First-principles data

## WCo2Cu (I4/mmm, #139), fixed WRh2Cu cell
HSE06 results
remark: doubtful; without LO-TO splitting
highest optical phonon frequency at Γ: 230 1/cm

## LiPtGa (P63/mmc, #194), fixed ZrPtGa cell
HSE06 results
remark: without LO-TO splitting
highest optical phonon frequency at Γ: 321 1/cm

## Hf2ZrGeO8 (I-42m, #121)
GGA-PBEsol results
remark: without LO-TO splitting
highest optical phonon frequency at Γ: 739 1/cm

## H5NCl2 (Imm2, #44)
PBEsol+D3(BJ) results
remark: without LO-TO splitting
highest optical phonon frequency at Γ: 3117 1/cm